DFT results

[PBEsol on HSE06 geometries] baddeleyite (zirconium oxide), vacancy on the O sublattice paired with a Ga substitutional on Zr, charge +2, spin 1/2, on the O site with 3 Zr at a mean 2.09 Å, about C1 symmetry, nucleus: Zr with 6 O at 2.02 to 2.20 Å, 2.18 Å from the atom with the most spin (remark: the isotropic part is numerically unsure by about 3 MHz; the isotropic part lacks core polarization): isotropic hyperfine parameter a for zirconium-91 = 10.1 MHz